Computed values

Formula	Symmetry	Case	Theory	Volume [Å³ per atom]
Rb2Ag2ZrSe4	C222, orthorhombic	-	r2SCAN	30.4
Hf4ZrRh	P4/mmm, tetragonal	-	PET-OMAD-S (machine-learned potential)	20.1
Si3C2	I-4m2, tetragonal	-	PBEsol	11.6
NbMo2CrN2	P4mm, tetragonal	+2% biaxial strain in the (001) plane	PBEsol	11.9
Ta2Se3	P2_1/m, monoclinic	+0.5% uniaxial strain along [100]	PET-OMAD-S (machine-learned potential)	19.4
Ga3AlAs3Sb	R3m, rhombohedral	+1.2% biaxial strain in the (0001) plane	PET-OMat-S+D3(BJ) (machine-learned potential)	24.8
Mg4Mo3WN8	Imm2, orthorhombic	-	MACE-MPA-0 (machine-learned potential)	10.1
CaZrIrAl	F-43m, cubic	-	HSEsol	17.6